When SrTl2O2 [R-3m] is calculated with r2SCAN+D3(BJ), the formation enthalpy is -1.7 eV per atom.
We ran LDA on PbCd4Se5 [Imm2] and found that its formation enthalpy is -0.4 eV per atom.
When ordered BaHf0.5Zr0.5N2 [#82] is calculated with PBEsol, the formation enthalpy is -1.3 eV per atom.
We ran PBEsol on YPdGe2 [#166] and found that its formation enthalpy is -0.8 eV per atom.
We ran MS0 on MgTiF6 [Fm-3m] and found that its formation enthalpy is -3.6 eV per atom.
When ordered LuZnAl2Si0.5Ge0.5 [#38] is calculated with PBEsol, the formation enthalpy is -0.3 eV per atom.
When BaRh2B2 [I4/mmm] is calculated with vdW-DF-cx, the formation enthalpy is -0.5 eV per atom.
We ran HSE06 on Pt2IrAg [#47] (remark: doubtful: it includes the strain energy of another functional's geometry) and found that its formation enthalpy is 0.2 eV per atom.
We ran PBEsol on Ca2CdO3 [#71] and found that its formation enthalpy is -2.4 eV per atom.
We ran BEEF-vdW on K2CuF2Br2 [#12] and found that its formation enthalpy is -1.9 eV per atom.
When TaTiN2 [P31m] is calculated with SevenNet-0 (machine-learned potential), the formation enthalpy is -1.2 eV per atom.
We ran r2SCAN on ZrNiAuAl [#187] and found that its formation enthalpy is -0.6 eV per atom.
When W2RhAl [#139] is calculated with PBEsol, the formation enthalpy is -0.2 eV per atom.
We ran PET-OMat-S (machine-learned potential) on MgCoNi2C [P4/mmm] and found that its formation enthalpy is -0.1 eV per atom.
When ZnAlGaSe4 [#82] is calculated with PET-OMAD-S (machine-learned potential), the formation enthalpy is -0.7 eV per atom.
When Cu2HgPbS4 [#121] is calculated with LDA (remark: doubtful: it includes the strain energy of another functional's geometry), the formation enthalpy is -0.3 eV per atom.
We ran LAK on Cu2CdGeSe2Te2 [Fmm2] (remark: doubtful: it includes the strain energy of another functional's geometry) and found that its formation enthalpy is -0.3 eV per atom.
When CsNaS [#187] is calculated with RPA@r2SCAN, the formation enthalpy is -1.3 eV per atom.
When MgAs2 [I4122] is calculated with SevenNet-0 (machine-learned potential), the formation enthalpy is -0.3 eV per atom.
We ran PBEsol on CuAl3As2Se2 [#115] and found that its formation enthalpy is -0.5 eV per atom.
We ran PBEsol on Ce2O2Te [#164] and found that its formation enthalpy is -2.8 eV per atom.
We ran r2SCAN+rVV10 on V6GeSn5 [#156] (remark: doubtful: it includes the strain energy of another functional's geometry) and found that its formation enthalpy is 0.7 eV per atom.
When Mn2W [#12] is calculated with HSE06 (remark: doubtful), the formation enthalpy is 0.4 eV per atom.
We ran PET-OMat-S (machine-learned potential) on MoTi5N6 [#123] and found that its formation enthalpy is -1.5 eV per atom.